{"formula": "monoclinic hafnia", "case": "lanthanum–silicon defect pair (LaHf–SiHf), C1-symmetric defect with net charge -1", "xc": "HSE06 at r²SCAN's lattice", "remark": "the structure may be metastable in r2SCAN", "mean distance from Si to 3 O neighbours (for the defect's Si) [Å]": 1.650}
{"formula": "sapphire (aluminum oxide)", "case": "germanium–silicon defect pair (GeAl–SiAl), C3-symmetric defect with net charge -2", "xc": "HSE06 at r²SCAN's lattice", "mean distance from Si to 3 O neighbours (for the defect's Si) [Å]": 1.629}
{"formula": "HZO", "sg": "#7", "case": "hafnium-site silicon (SiHf), polar orthorhombic polymorph, Hf/Zr ordered in alternate (001) layers, net charge -1, local symmetry C1", "xc": "r2SCAN", "mean distance from Si to 3 O neighbours (for the defect's Si) [Å]": 1.688, "net spin moment [μB]": 1}